r2SCAN+U gives As<sub>7</sub>Li<sub>8</sub>O<sub>40</sub>V<sub>9</sub> [Pm, no. 6] a theoretical band gap of 1.61 eV.
DFT-PBE predicts that HfFe6Ge6 [P6/mmm] has a theoretical band gap of 0.00 eV.
DFT-PBE gives the tantalum cobalt boride TaCoB<sub>4</sub> [Cmmm, no. 65] a theoretical band gap of 0.00 eV.
DFT-HSE06 predicts that chalcopyrite MnP<sub>2</sub>Si has a theoretical band gap of 2.17 eV.
DFT-HSE06 gives BrFPb [P4/nmm, no. 129] a theoretical band gap of 3.59 eV.
r2SCAN+rVV10 predicts that FeNbTe2 [Pmna] has a theoretical band gap of 0.00 eV.
DFT-HSE06 predicts that Br<sub>2</sub>F<sub>4</sub>HgSn [I-4m2, no. 119] has a theoretical band gap of 1.83 eV.
DFT-PBE gives the molybdenum hydride MoH [P6<sub>3</sub>/mmc, no. 194] a theoretical band gap of 0.00 eV.
DFT-HSE06 predicts that CdCu<sub>2</sub>Se<sub>4</sub>Si [Pmn2<sub>1</sub>, no. 31] has a theoretical band gap of 1.59 eV.
DFT-HSE06 predicts that the lithium vanadium fluoride LiVF<sub>3</sub> [Fddd, no. 70] has a theoretical band gap of 4.22 eV.
DFT-HSE06 gives Li2ZrF6 [P-31m] a theoretical band gap of 9.04 eV.
GW (G0W0@r2SCAN) predicts that perovskite HfS<sub>3</sub>Sr [Pnma, no. 62] (start: r²SCAN) has a theoretical band gap of 2.67 eV.
DFT-r2SCAN gives Ti3Ta3Si2B [P-62m] (no spin) a theoretical band gap of 0.00 eV.
HSE06+D3 gives BrClPt [Cm, no. 8] a theoretical band gap of 2.27 eV.
r2SCANh gives NaMgN [P4/nmm] a theoretical band gap of 2.04 eV.
DFT-HSE06 gives the rubidium tantalum fluoride Rb<sub>2</sub>TaF<sub>7</sub> [Pmmn, no. 59] a theoretical band gap of 7.92 eV.
DFT-HSE06 gives As<sub>4</sub>Cd<sub>2</sub>GeSi<sub>3</sub> [P1, no. 1] a theoretical band gap of 1.37 eV.
DFT-HSE06 predicts that BCN [P3m1] has a theoretical band gap of 4.47 eV.
DFT-HSE06 gives Cs<sub>2</sub>AuBi intermetallic [Cmcm, no. 63] a theoretical band gap of 1.34 eV.
DD-RSH-CAM with spin-orbit coupling gives AsS<sub>3</sub>Tl<sub>3</sub> [R3m, no. 160] a theoretical band gap of 1.50 eV.
DFT (LDA) gives NaCdPb<sub>2</sub> intermetallic [I4/mmm, no. 139] a theoretical band gap of 0.00 eV.
HSEsol gives Rb2KAs7 [R3] a theoretical band gap of 2.13 eV.
r2SCAN+rVV10 predicts that the lithium dysprosium carbide LiDy<sub>3</sub>C [Pm-3m, no. 221] (remark: 4f levels left out) has a theoretical band gap of 0.00 eV.
r2SCAN+rVV10 predicts that GeNa<sub>2</sub>S<sub>3</sub> [Cmc2<sub>1</sub>, no. 36] has a theoretical band gap of 2.89 eV.